r²SCAN gives Zn2SiO4-II a piezoelectric d coefficient for hydrostatic loading of 0.0 pC/N, a highest piezoelectric charge constant in shear of 12.2 pC/N and a max. thickness-shear k² of 1.7 %.

r²SCAN predicts that ScAlO3 (R3c) has a piezoelectric d coefficient for hydrostatic loading of 9.1 pC/N, a minimum principal strain per unit electric field along the polar axis of -0.5 pC/N, a highest piezoelectric charge constant in shear of 7.8 pC/N and a max. thickness-shear k² of 4.6 %.

r²SCAN predicts that CaSiAs2 (Pna21, orthorhombic) has a piezoelectric d coefficient for hydrostatic loading of 4.3 pC/N, a minimum principal strain per unit electric field along the polar axis of -2.1 pC/N, a highest piezoelectric charge constant in shear of 10.8 pC/N and a max. thickness-shear k² of 1.3 %.

r²SCAN gives GaO(OH) (R3m, rhombohedral) a piezoelectric d coefficient for hydrostatic loading of 18.1 pC/N, a minimum principal strain per unit electric field along the polar axis of 0.9 pC/N, a highest piezoelectric charge constant in shear of 15.4 pC/N and a max. thickness-shear k² of 20.0 %.

r²SCAN predicts that ScAl6N7 (P63, hexagonal) has a piezoelectric d coefficient for hydrostatic loading of 1.8 pC/N, a minimum principal strain per unit electric field along the polar axis of -3.3 pC/N, a highest piezoelectric charge constant in shear of 9.4 pC/N and a max. thickness-shear k² of 10.0 %.

r²SCAN gives GeSiO4 (I-4, tetragonal) a piezoelectric d coefficient for hydrostatic loading of 0.0 pC/N, a highest piezoelectric charge constant in shear of 13.4 pC/N and a max. thickness-shear k² of 4.1 %.

r²SCAN predicts that Rb3KBa4Ti4Nb4O24 (P3m1) has a piezoelectric d coefficient for hydrostatic loading of 22.3 pC/N, a minimum principal strain per unit electric field along the polar axis of 4.6 pC/N, a highest piezoelectric charge constant in shear of 53.6 pC/N and a max. thickness-shear k² of 27.6 %.

r²SCAN predicts that NdN (P63mc, hexagonal) has a piezoelectric d coefficient for hydrostatic loading of 16.7 pC/N, a minimum principal strain per unit electric field along the polar axis of -22.8 pC/N, a highest piezoelectric charge constant in shear of 65.7 pC/N and a max. thickness-shear k² of 39.3 %.

PBEsol+U predicts that rhombohedral BiFeO3 has a piezoelectric d coefficient for hydrostatic loading of 22.5 pC/N, a minimum principal strain per unit electric field along the polar axis of 3.3 pC/N, a highest piezoelectric charge constant in shear of 91.0 pC/N and a max. thickness-shear k² of 31.6 %.

r²SCAN predicts that Ti6O9(BO3)N (P-6) has a piezoelectric d coefficient for hydrostatic loading of 0.0 pC/N, a highest piezoelectric charge constant in shear of 1.5 pC/N and a max. thickness-shear k² of 0.1 %.

r²SCAN gives Zr2TiGeO8 (I-42m, tetragonal) a piezoelectric d coefficient for hydrostatic loading of 0.0 pC/N, a highest piezoelectric charge constant in shear of 22.2 pC/N and a max. thickness-shear k² of 9.1 %.

r²SCAN predicts that Cs5Ta2Nb3O10F10 (Cm) has a piezoelectric d coefficient for hydrostatic loading of 16.2 pC/N, a highest piezoelectric charge constant in shear of 100.6 pC/N and a max. thickness-shear k² of 50.0 %.